Task: estimate the PBEsol result for polar orthorhombic (Pca21) HfO₂ with Sr on 3.12% of the cation sites and Mo on 3.12% of the cation sites (zero pressure, one Hf₃₀SrMoO₆₄ SQS).
Answer: mean static dielectric constant at fixed strain 24.1, static relative permittivity εr along the long axis a at constant strain 21.5, constant-strain static dielectric constant, b-axis component 26.4 and κ along the polar axis c (static, fixed strain) 24.5

Task: estimate the LDA result for monoclinic (P21/c) Hf0.5Zr0.5O2 with Y on 12.5% of the cation sites and F on 6.25% of the anion sites (stress-free, one quasi-random Hf14Zr14Y4O60F4 cell).
Answer: mean static dielectric constant at fixed strain 17.4, smallest principal value of εr^S (static) 14.8, middle principal static relative permittivity at fixed strain 18.2 and largest principal static relative permittivity ε^S 19.3

Q: What does r2SCAN give for tetragonal (P42/nmc) HfO2 with Sc on 9.38% of the cation sites and V on 9.38% of the cation sites (stress-free, one quasi-random Hf26Sc3V3O64 cell) (remark: the same calculation in r2SCAN+rVV10 missed its lab check; the tetragonal cell is distorted, and is tetragonal only on average; the cell is held, and may deform if free; linear only in small fields)?
A: The mean static dielectric constant at fixed strain is 48.0, the smallest principal value of εr^S (static) is 20.5, the middle principal static relative permittivity at fixed strain is 47.7 and the largest principal static relative permittivity ε^S is 76.0.

Q: What does PBEsol give for polar orthorhombic (Pca21) ZrO₂ with La on 3.12% of the cation sites and V on 3.12% of the cation sites (zero pressure, one Zr₃₀LaVO₆₄ SQS)?
A: The mean static dielectric constant at fixed strain is 30.3, the static relative permittivity εr along the long axis a at constant strain is 25.3, the constant-strain static dielectric constant, b-axis component is 33.1 and the κ along the polar axis c (static, fixed strain) is 32.5.

Task: estimate the r2SCAN+rVV10 with PBEsol's Born charges and ε∞ result for rock-salt MgO with 2 Ti for Mg and 2 Mg vacancies per 16 formula units (most stable configuration found, fully relaxed (zero stress), space group C2/m, a ≤ b ≤ c in pseudocubic setting, single domain, clamped, 0 K) (remark: this method missed its lab check; r2SCAN+rVV10 misses the rise in permittivity seen in real (Be,Mg)O films).
Answer: mean static relative permittivity 15.0, static dielectric constant ε0 in the a direction 17.8, static dielectric constant along b 15.5 and total (ionic + electronic) dielectric constant in the c direction 11.9

Task: estimate the HSE06 result for monoclinic ZrO₂ (P21/c) alloyed with Zn and W at 6.25% and 6.25% of the metal sites, respectively (zero pressure, one Zr₂₈Zn₂W₂O₆₄ SQS).
Answer: mean static dielectric constant at fixed strain 21.0, smallest principal value of εr^S (static) 17.3, middle principal static relative permittivity at fixed strain 22.1 and largest principal static relative permittivity ε^S 23.5

Q: What does PBEsol give for ZrO₂ in the tetragonal P42/nmc structure with Al replacing 6.25% of the cations and H replacing 3.12% of the anions (zero pressure, one Zr₃₀Al₂O₆₂H₂ SQS) (remark: the same calculation in r2SCAN+rVV10 missed its lab check)?
A: The mean static dielectric constant at fixed strain is 43.0, the smallest principal value of εr^S (static) is 19.5, the middle principal static relative permittivity at fixed strain is 43.2 and the largest principal static relative permittivity ε^S is 66.2.

Task: estimate the LDA result for rocksalt MgO with 2 Nb_Mg and 6 Li_Mg per 16 f.u. (lowest arrangement found, stress-free, space group Fmmm, pseudocubic axes a ≤ b ≤ c, single domain at 0 K and fixed strain) (remark: the same calculation in r2SCAN+rVV10 missed its lab check; r2SCAN+rVV10 misses the rise in permittivity seen in real (Be,Mg)O films).
Answer: mean static relative permittivity 14.6, static dielectric constant ε0 in the a direction 13.7, static dielectric constant along b 15.0 and total (ionic + electronic) dielectric constant in the c direction 15.0